First-principles data

When C₈H₁₂N₂S₄ (space group No. 14) is calculated with r2SCAN+rVV10 shifted to the HSE06 gap, the refractive index along the b axis at 589 nm is 1.81, the RI at 589 nm (vibration direction 7° from a) is 1.84 and the refractive index at 589 nm nearly normal to the ab plane is 1.99.
We ran r2SCAN shifted to the HSE06 gap on Sr2LaF7 (space group P3m1) and found that its no(589 nm) is 1.53 and its refractive index along the c axis at 589 nm is 1.52.
We ran r2SCAN shifted to the HSE06 gap on Zr₂AmAcO₇ (space group No. 74) and found that its refractive index along the a axis at 589 nm is 2.00, its refractive index along the b axis at 589 nm is 2.06 and its refractive index along the c axis at 589 nm is 2.00.
We ran r2SCAN+rVV10 shifted to the HSE06 gap on C7H8CuIN2O2 (space group P-1) and found that its RI at 589 nm (vibration direction 40° from a) is 1.77, its n (λ = 589 nm, E at 35° to c) is 2.06 and its refractive index for 589 nm light polarised at an angle of 37° to the b-axis is 2.17.
When LuTa3O9 (space group Pnma) is calculated with r2SCAN shifted to the HSE06 gap, the refractive index along the a axis at 589 nm is 2.24, the refractive index along the b axis at 589 nm is 2.28 and the refractive index along the c axis at 589 nm is 2.20.
When Be₂Na₂Si₃O₉ (space group No. 62) is calculated with r2SCAN shifted to the HSE06 gap, the refractive index along the a axis at 589 nm is 1.53, the refractive index along the b axis at 589 nm is 1.55 and the refractive index along the c axis at 589 nm is 1.53.
When silver selenite (space group No. 14) is calculated with r2SCAN shifted to the HSE06 gap, the n (λ = 589 nm, E at 29° to c) is 2.10, the RI at 589 nm (vibration direction 29° from a) is 2.18 and the refractive index along the b axis at 589 nm is 2.19.
We ran r2SCAN shifted to the HSE06 gap on Nb₃AgO₈ (space group No. 8) and found that its principal refractive index at 589 nm (axis close to the bc-plane normal) is 2.15, its refractive index along the b axis at 589 nm is 2.19 and its n (λ = 589 nm, E at 8° to c) is 2.31.
We ran r2SCAN+rVV10 shifted to the HSE06 gap on CH3N2ORb (space group Pbca) and found that its refractive index along the a axis at 589 nm is 1.66, its refractive index along the b axis at 589 nm is 1.60 and its refractive index along the c axis at 589 nm is 1.68.
We ran r2SCAN shifted to the HSE06 gap on PaLi₇O₆ (space group No. 1) and found that its RI at 589 nm (vibration direction 54° from a) is 1.76, its refractive index for 589 nm light polarised at an angle of 26° to the b-axis is 1.78 and its RI at 589 nm (vibration direction 48° from a) is 1.79.
We ran r2SCAN+rVV10 shifted to the HSE06 gap on C₁₄H₉BrN₂ (space group No. 4) and found that its n (λ = 589 nm, E at 32° to c) is 2.01, its RI at 589 nm (vibration direction 48° from a) is 2.13 and its refractive index along the b axis at 589 nm is 2.18.
We ran r2SCAN+rVV10 shifted to the HSE06 gap on calcium triflate (space group No. 148) and found that its no(589 nm) is 1.49 and its refractive index along the c axis at 589 nm is 1.45.
We ran r2SCAN+U shifted to the HSE06 gap on Mg2VWO6 (space group P21/c) and found that its refractive index along the b axis at 589 nm is 2.06, its RI at 589 nm (vibration direction 24° from a) is 2.05 and its n (λ = 589 nm, E at 58° to c) is 2.40.
When PbCdC₂O₆ (space group No. 148) is calculated with r2SCAN shifted to the HSE06 gap with spin–orbit coupling, the no(589 nm) is 1.95 and the refractive index along the c axis at 589 nm is 1.75.
When InYSe₃ (space group No. 160) is calculated with r2SCAN+rVV10 shifted to the HSE06 gap, the no(589 nm) is 2.83 and the refractive index along the c axis at 589 nm is 3.03.
We ran r2SCAN shifted to the HSE06 gap on V₂Pd₂O₇ (space group No. 15) and found that its refractive index along the a axis at 589 nm is 2.00, its refractive index at 589 nm normal to the ab plane is 2.56 and its refractive index along the b axis at 589 nm is 2.58.
We ran r2SCAN+U shifted to the HSE06 gap on Cr₂CuO₄H (space group No. 187) and found that its no(589 nm) is 2.37 and its refractive index along the c axis at 589 nm is 2.21.
We ran r2SCAN shifted to the HSE06 gap on Sm₄Si₂O₇Se₃ (space group No. 141) and found that its no(589 nm) is 2.38 and its refractive index along the c axis at 589 nm is 2.37.
We ran r2SCAN shifted to the HSE06 gap on YCaLiS₃ (space group No. 12) and found that its n (λ = 589 nm, E at 8° to c) is 2.37, its refractive index along the b axis at 589 nm is 2.41 and its principal refractive index at 589 nm (axis close to the bc-plane normal) is 2.41.
When 6H-perovskite Os₂ZnBa₃O₉ is calculated with r2SCAN shifted to the HSE06 gap, the no(589 nm) is 2.36 and the refractive index along the c axis at 589 nm is 2.94.
When C18H34MgN4O14 (space group P-1) is calculated with r2SCAN+rVV10 shifted to the HSE06 gap, the RI at 589 nm (vibration direction 19° from a) is 1.49, the n (λ = 589 nm, E at 16° to c) is 1.68 and the refractive index for 589 nm light polarised at an angle of 11° to the b-axis is 1.80.
We ran r2SCAN+rVV10 shifted to the HSE06 gap on In₂Na₂Se₃S (space group No. 5) and found that its RI at 589 nm (vibration direction 16° from a) is 2.33, its refractive index along the b axis at 589 nm is 2.39 and its n (λ = 589 nm, E at 17° to c) is 2.40.
We ran r2SCAN shifted to the HSE06 gap on Cd₂MgO₃ (space group No. 9) and found that its refractive index along the b axis at 589 nm is 2.30, its RI at 589 nm (vibration direction 35° from a) is 2.31 and its n (λ = 589 nm, E at 53° to c) is 2.33.
We ran r2SCAN+rVV10 shifted to the HSE06 gap on C₂H₆Br₃InSe (space group No. 62) and found that its refractive index along the a axis at 589 nm is 1.90, its refractive index along the b axis at 589 nm is 1.93 and its refractive index along the c axis at 589 nm is 1.87.